Simulation summary

AuAl2 [Fm-3m, cubic], chemical (antisite) disorder, S_LRO = 0.74, versus 1 for the ordered crystal and 0 for random site occupancy; PBEsol; typical distance from Au to the nearest Au 2.81 Å; typical distance from Au to the nearest Al 2.55 Å; typical distance from Al to the nearest Al 2.71 Å
wurtzite AlN doped with 8.33% Nd on the cation sites, no applied stress, one SQS realization with cell contents Al44Nd4N48; r²SCAN+rVV10; effective coordination number of Al 4.0; mean bond length of Al 1.902 Å; effective coordination number of Nd 4.1; mean bond length of Nd 2.271 Å; effective coordination number of N 3.8; mean bond length of N 1.907 Å